Computed values

Task: estimate the r²SCAN result for Y7Fe2Se2 (No. 44).
Answer: electrons per atom (filled shells, Y 4d) 2.1, band centre from the Fermi level (filled shells, Y 4d) -1.52 eV, electrons per atom (filled shells, Fe 3d) 6.8, band centre from the Fermi level (filled shells, Fe 3d) -2.12 eV, electrons per atom (filled shells, Se 4p) 4.7 and band centre from the Fermi level (filled shells, Se 4p) -4.52 eV

Task: estimate the r2SCAN+U+rVV10 result for LiCaMnCl5 (No. 15).
Answer: energy of formation -2.06 eV per atom

Q: What does r²SCAN give for CuMg2Se3 (No. 193)?
A: The field gradient Vzz (Cu) is 1.99 ×10²¹ V/m², the field gradient's asymmetry (Cu) is 0.00, the quadrupole coupling size (Cu) is 10.6 MHz, the highest NQR line (Cu) is 5.29 MHz, the field gradient Vzz (Mg) is -0.46 ×10²¹ V/m² and the field gradient's asymmetry (Mg) is 0.00.

Task: estimate the r²SCAN result for La3AuSnS7 (P63).
Answer: volume 24.0 Å³ per atom

Q: What does r2SCAN+rVV10 give for Y2SnTe (R-3m)?
A: The interband ε2 (0.5 eV) is 14, the interband ε2 (0.75 eV) is 13, the interband ε2 (1 eV) is 15, the interband ε2 (1.25 eV) is 15, the interband ε2 (1.5 eV) is 14 and the interband ε2 (2 eV) is 11.

Task: estimate the r2SCAN+rVV10 result for C7H6AuCl3N2 (Cc).
Answer: electron density of states mass 4.4 m_e, effective density of conduction states at 300 K 2.3e+20 per cm³, distance to the next conduction band 0.00 eV, hole mass 6.3 m_e, hole density of states mass 5.6 m_e and effective density of valence states at 300 K 3.3e+20 per cm³

Task: estimate the r²SCAN result for CuInHfS3 (Cmcm).
Answer: hole mass (along c) 0.46 m_e, hole mass (along b) 0.52 m_e and hole mass (along a) 1.5 m_e

Q: What does r²SCAN give for SrPd2SbAs (No. 129)?
A: The electrons per atom (filled shells, As 4s) is 1.8, the band centre from the Fermi level (filled shells, As 4s) is -11.00 eV, the electrons per atom (filled shells, As 4p) is 3.8 and the band centre from the Fermi level (filled shells, As 4p) is -3.37 eV.

Q: What does r²SCAN give for FrRu(SO4)2 (No. 12)?
A: The hole mass (along a) is 4.2 m_e and the hole mass (along b) is 5.8 m_e.

Task: estimate the r²SCAN result for YSc3Rh2 (Pmc21).
Answer: colour CIELAB (L*) 74, colour CIELAB (a*) 3, colour CIELAB (b*) -1 and colour CIELAB (C*) 3

Task: estimate the r2SCAN+U+rVV10 result for K2HgMnCl6 (No. 2).
Answer: electron mass (at 20° from the normal to the ac plane) 0.46 m_e, electron mass (at 9° from [101]) 0.52 m_e and electron mass (at 19° from [1−1−1]) 0.56 m_e

Task: estimate the r²SCAN result for CaBi2O5 (Cmcm).
Answer: wavelength (dip in reflectance) 600 nm and reflectance (dip in reflectance) 8 %